Calculated properties

Formula, Symmetry, Theory, Wavelength (dip in reflectance) [nm], Reflectance (dip in reflectance) [%]
YZnGa2, Cmcm, DFT (r2SCAN), 700, 56
Ni2TaAl, Fm-3m, DFT (r2SCAN), 720, 37
delafossite CoPdO2, R-3m, r2SCAN+U, 520, 32
SrAlSi, P-6m2, DFT (r2SCAN), 690, 25